ωB97X-D3(BJ) predicts that gaseous ScCl2(NMe2)⁺ (doublet, cation of: dichloro(dimethylamido)scandium) has a Sc-Cl distance (center to ligand) of 2.225 Å, a Sc-N distance of 2.178 Å, a Cl-Sc-Cl angle of 124 degrees, a smallest Cl-Sc-N angle of 109 degrees and a largest Cl-Sc-N angle of 110 degrees. ωB97X-D3(BJ) gives gaseous ScCl2(NHtBu) (name: (tert-butylamido)dichloroscandium) a Sc-Cl distance (center to ligand) of 2.310 Å, a Sc-N distance of 1.936 Å, a Cl-Sc-Cl angle of 125 degrees, a smallest Cl-Sc-N angle of 112 degrees and a largest Cl-Sc-N angle of 123 degrees. ωB97X-D3(BJ) predicts that the prereaction adduct in the vapor-phase silylation ScCl$_3$ + Si$_2$Cl$_6$ → Sc(SiCl$_3$)Cl$_2$ + SiCl$_4$ (2S+1 = 1) has a Sc-Cl distance (bond that the reaction breaks) of 2.30 Å, a Sc-Cl Mayer bond order (bond that the reaction breaks) of 0.95, a Si-Si distance (bond that the reaction breaks) of 2.34 Å, a Si-Si Mayer bond order (bond that the reaction breaks) of 0.89, a Sc-Si distance (bond that the reaction forms) of 3.84 Å and a Sc-Si Mayer bond order (bond that the reaction forms) of 0.00.